transition-state theory on PBE0-D3(BJ) run on gas-phase reaction ZrCl3(NEtMe) → ZrCl3(NHMe) + C2H4 (remark: not checked against measurements) finished: base-10 logarithm of the high-pressure limiting rate constant (in s⁻¹) at 200 °C = -20.3, base-10 logarithm of the high-pressure limiting rate constant (in s⁻¹) at 300 °C = -14.3, base-10 logarithm of the high-pressure limiting rate constant (in s⁻¹) at 400 °C = -10.1